formula, case, theory, remark, ⁶⁷Zn quadrupolar coupling constant C_Q [MHz]
amorphous InGaZnO4 of low density (4.75 g/cm³), "Zn atom (bonded to 4 O; 3.63 Å from the defect) at an O vacancy holding one H (charge -1; as H on metal; the missing O was bonded to 2 In, 1 Ga and 1 Zn; nearest metals Zn at 2.1 Å, Ga at 2.2 Å, In at 2.6 Å, Ga at 3.2 Å and In at 3.2 Å)", HSE06 on r2SCAN geometries, "such values missed their lab check; a learned potential made the glass; it may ionize in a larger cell; metals trap two of the electrons, and in HSE06 such forms are almost never as stable as charge +1; includes a lasting rearrangement of the glass", 40.3